DFT results

Calculations on Cl1 Cs1 F1 (space group Pbam, #55) with r2SCAN+rVV10 yield an enthalpy of formation of -1.99 eV per atom. Calculations on Br2 Hg1 P2 (space group P21, #4) with r2SCAN+rVV10 yield an enthalpy of formation of -0.31 eV per atom. With DFT (r2SCAN), we obtain for NaLi2Sb (space group Fm-3m) a static dielectric constant of 15.3. Calculations on Cs2 Pd3 Si3 (space group P-62m, #189) with DFT (PBEsol) yield an enthalpy of formation of -0.19 eV per atom. Calculations on Ir1 Li3 Pd2 (space group P-3m1, #164) with phonons alone in PBEsol, at 300 K yield an electronic mean free path ℓ at T = 300 K of 20.9 nm. With DFT (r2SCAN), we obtain for Mg1 O2 Zn1 (space group R-3m, #166) an enthalpy of formation of -2.25 eV per atom. With DFT (r2SCAN), we obtain for Ta3N4 (space group Pm-3m) an enthalpy of formation of -1.15 eV per atom. With DFT (r2SCAN), we obtain for Au1 H3 Na1 (space group C2/m, #12) an enthalpy of formation of -0.14 eV per atom. Calculations on antimony sulfochloride (SbSCl) (space group Pnma, #62) with r2SCAN, of the electrons alone, at long wavelengths yield an optical anisotropy Δn of 0.640 and an index of refraction of 2.572. With DFT (r2SCAN), we obtain for SrBrCl (space group P-62m) a ρ of 4.08 g/cm3 and a cohesive energy per atom of 4.12 eV per atom. Calculations on α-B2O3 (space group P3121) with DFT (r2SCAN) yield a ρ of 2.53 g/cm3, a ΔE vs. competing phases of -1925 meV/atom and a cohesive energy per atom of 6.72 eV per atom. Experiment gives B2O3 (P3121) a density of 2.56 g/cm³ (B2O3-I (hexagonal)) and a cohesive energy of 6.4718 eV per atom (hexagonal, 0 K). With vdW-DF-cx, we obtain for Li2PdF4 (space group P-1) an enthalpy of formation of -2.17 eV per atom. With r2SCAN+rVV10, we obtain for Li2Si5O11 (space group C2) an atomic volume of 13.5 Å3/atom. Calculations on Ce1 N1 Sb1 (space group P4/nmm, #129) with DFT (r2SCAN) yield a resistivity ρ at 300 K of 19.6 μΩ cm. Calculations on Al1 H1 O3 Sr2 (space group I4mm, #107) with r2SCAN, for one domain at 0 K yield a magnitude of the longitudinal piezoelectric coefficient d_33 along c of 13.4 pC/N. Calculations on Zr2SnN (space group P63/mmc) with DFT (r2SCAN) yield a resistivity ρ at 300 K of 20.3 μΩ cm. Calculations on As3 Ba3 Cu1 Li2 (space group P-6m2, #187) with DFT (PBE) yield an atomic volume of 26.6 Å3/atom. With DFT (r2SCAN), we obtain for Mo11 V1 (space group Immm, #71) an atomic volume of 15.4 Å3/atom. With DFT (r2SCAN), we obtain for RuGaAl (space group I4mm) a magnetization M of 0.00 μB/atom. Calculations on B2 Ru3 Tm1 (space group P6/mmm, #191) with DFT (r2SCAN) (remark: 4f moments left out) yield a magnetization M of 0.00 μB/atom. With r2SCAN+D4, we obtain for Cd1 Sb4 Se7 (space group P-3m1, #164) an atomic volume of 26.6 Å3/atom. With PBEsol, for one domain at 0 K, we obtain for CaNH (space group R3m) a magnitude of the longitudinal piezoelectric coefficient d_33 along c of 6.7 pC/N. Calculations on Li4 P2 Sr1 (space group P63/mmc, #194) (temperature: 600, bands: hse06, doping: 20) with r2SCAN's bands fitted to HSE06's (with spin-orbit coupling) yield a signed HSE06+SOC energy gap of the underlying bands (negative = overlap) of 1.58 eV. With DFT (PBE), we obtain for MoTc2Si (space group Fm-3m) a magnetization M of 0.00 μB/atom.